crystal & case & functional & remark & thermodynamic threshold (T = 0 K) [eV] \\
\hline
gas-phase dissociative electron attachment e⁻ + ScEt2(OH) → ScEt2 + OH⁻ & - & ωB97M-V//ωB97X-D3(BJ) & not checked against measurements & 3.98 \\
gas-phase ion-pair formation e⁻ + AsH(NEtMe)2 → As(NEtMe)2⁺ + H⁻ + e⁻ & - & PBE0-D3(BJ)//ωB97X-D3(BJ) & not checked against measurements & 7.88 \\
the gas-phase dissociative ionization e⁻ + AsMe2(OSiMe3) → AsMe(OSiMe3)⁺ + CH3 + 2 e⁻ & - & PBE0-D3(BJ)//ωB97X-D3(BJ) & not checked against measurements & 9.77 \\
gas-phase dissociative ionization e⁻ + YCl2(NMe2) → YCl(NMe2) + Cl⁺ + 2 e⁻ & - & B2GP-PLYP-D3(BJ)//ωB97X-D3(BJ) & not checked against measurements & 18.27 \\
neutral F loss channel in DEA to gaseous HfF$_{4}$(PH$_{3}$) leaving HfF$_{3}$(PH$_{3}$)⁻ as a loosely bound complex & - & CCSD(T)//ωB97X-D3(BJ) & not checked against measurements & 5.92 \\
the gas-phase dissociative electron attachment e⁻ + AsCl2(OiPr) → AsCl2⁻ + OiPr & - & B2GP-PLYP-D3(BJ)//ωB97X-D3(BJ) & not checked against measurements; a ground state's spin is unsure & 1.62 \\
gas-phase DEA channel of Ni(CO)(PH$_{3}$) to CO and a loosely bound Ni(PH$_{3}$)⁻ anion complex & - & B2GP-PLYP-D3(BJ)//ωB97X-D3(BJ) & not checked against measurements; the double hybrid and the other functionals disagree & 3.31 \\
gas-phase ion-pair formation e⁻ + SnH(NMe2) → SnH⁻ + NMe2⁺ (rearranged) + e⁻ & - & ωB97M-V//ωB97X-D3(BJ) & not checked against measurements & 7.32 \\
gas-phase ion-pair formation e⁻ + AsH2(SMe) → AsH2⁻ + SMe⁺ (rearranged) + e⁻ & - & PBE0-D3(BJ)//ωB97X-D3(BJ) & not checked against measurements & 9.29 \\
gas-phase dissociative electron attachment e⁻ + SbCl2(OSiMe3) → SbCl(OSiMe3) + Cl⁻ & - & B2GP-PLYP-D3(BJ)//ωB97X-D3(BJ) & not checked against measurements & -0.01 \\
gas-phase dissociative ionization e⁻ + SeMePh → SeMe⁺ + Ph + 2 e⁻ & - & r²SCAN-D4//ωB97X-D3(BJ) & not checked against measurements & 11.79 \\
gas-phase dissociative ionization e⁻ + TeH(hmds) → Te(hmds)⁺ + H + 2 e⁻ & hmds: bis(trimethylsilyl)amido & B2GP-PLYP-D3(BJ)//ωB97X-D3(BJ) & not checked against measurements & 9.62 \\
the gas-phase dissociative ionization e⁻ + V(NtBu)I3 → V(NtBu)I2 + I⁺ + 2 e⁻ & - & ωB97M-V//ωB97X-D3(BJ) & not checked against measurements; far from the other functionals; the double hybrid and the other functionals disagree; includes a large, rough spin-orbit shift & 12.14 \\
the gas-phase ion-pair formation e⁻ + InMe3(NHMe2) → InMe3⁻ + HNMe2⁺ + e⁻ & - & CCSD(T)//ωB97X-D3(BJ) & not checked against measurements & 8.88 \\
gas-phase dissociative ionization e⁻ + TaO(OH)(OtBu)2 → Ta(OH)(OtBu)2 + O⁺ + 2 e⁻ & - & PBE0-D3(BJ)//ωB97X-D3(BJ) & not checked against measurements & 21.76 \\
ion-pair production in the gas phase (e + SnCl$_{4}$(PH$_{3}$) → SnCl$_{3}$(PH$_{3}$)⁺ + Cl⁻ + e) & - & CCSD(T)//ωB97X-D3(BJ) & not checked against measurements & 6.84 \\
the gas-phase ion-pair formation e⁻ + Mn(OH)(Me-amd) → Mn(Me-amd)⁺ + OH⁻ + e⁻ & Me-amd: N,N'-dimethylacetamidinato & r²SCAN-D4//ωB97X-D3(BJ) & not checked against measurements & 8.71 \\
gas-phase dissociative ionization e⁻ + MnCp(CO)2(PF3) → MnCp(CO)2⁺ + PF3 + 2 e⁻ & - & ωB97M-V//ωB97X-D3(BJ) & not checked against measurements; the double hybrid and the other functionals disagree; a ground state's spin is unsure & 8.38 \\
gas-phase ion-pair formation e⁻ + GeCl2(PMe3) → GeCl(PMe3)⁺ + Cl⁻ + e⁻ & - & CCSD(T)//ωB97X-D3(BJ) & not checked against measurements & 6.51 \\
gas-phase dissociative electron attachment e⁻ + GeMe3(NiPr2) → GeMe2(NiPr2) + CH3⁻ & - & r²SCAN-D4//ωB97X-D3(BJ) & not checked against measurements & 3.07 \\
the gas-phase dissociative ionization e⁻ + CoCp(C2Me2)(CO) → Co(C2Me2)(CO)⁺ + Cp + 2 e⁻ & C2Me2: 2-butyne & ωB97M-V//ωB97X-D3(BJ) & not checked against measurements & 8.87 \\
gas-phase ion-pair formation e⁻ + MgCp(NHtBu) → Mg(NHtBu)⁺ (rearranged) + Cp⁻ + e⁻ & - & B2GP-PLYP-D3(BJ)//ωB97X-D3(BJ) & not checked against measurements & 8.40 \\
gas-phase dissociative ionization AlCl3(py) + e⁻ → AlCl3⁺ + C5H5N + 2 e⁻ & py: pyridine & CCSD(T)//ωB97X-D3(BJ) & not checked against measurements & 13.31 \\
gas-phase dissociative ionization e⁻ + V(OH)(OEt)3 → V(OEt)3 + OH⁺ + 2 e⁻ & - & B2GP-PLYP-D3(BJ)//ωB97X-D3(BJ) & not checked against measurements & 17.09 \\
gas-phase dissociative ionization e⁻ + InPhCl2 → InCl2⁺ + Ph + 2 e⁻ & - & CCSD(T)//ωB97X-D3(BJ) & not checked against measurements & 11.31 \\
gas-phase ion-pair formation e⁻ + Fe(acac)3 → Fe(acac)2⁺ + acac⁻ + e⁻ & acac: acetylacetonato & B2GP-PLYP-D3(BJ)//ωB97X-D3(BJ) & not checked against measurements & 6.25 \\
the gas-phase dissociative electron attachment e⁻ + AlMe2(StBu) → AlMe(StBu) + CH3⁻ & - & CCSD(T)//ωB97X-D3(BJ) & not checked against measurements & 3.44 \\
gas-phase dissociative ionization e⁻ + guan → (CH3)2CHNCNCH(CH3)2 + NMe2⁺ (rearranged) + 2 e⁻ & parent molecule: the neutral radical of the N,N'-diisopropyl-2-dimethylamidoguanidinato ligand & PBE0-D3(BJ)//ωB97X-D3(BJ) & not checked against measurements & 6.68 \\
gas-phase dissociative electron attachment e⁻ + NbCl5(NCMe) → NbCl5⁻ + MeCN & NCMe: acetonitrile & PBE0-D3(BJ)//ωB97X-D3(BJ) & not checked against measurements & -2.41 \\
the gas-phase dissociative electron attachment e⁻ + W(CO)4(PMe3) → W(CO)3(PMe3)⁻ + CO & - & r²SCAN-D4//ωB97X-D3(BJ) & not checked against measurements & 0.73 \\
the gas-phase ion-pair formation e⁻ + AsMe2(NEtMe) → AsMe2⁻ + NEtMe⁺ (rearranged) + e⁻ & - & r²SCAN-D4//ωB97X-D3(BJ) & not checked against measurements & 6.92 \\
the gas-phase ion-pair formation e⁻ + GaMe2(NMe2) → GaMe2⁻ + NMe2⁺ (rearranged) + e⁻ & - & r²SCAN-D4//ωB97X-D3(BJ) & not checked against measurements & 8.29 \\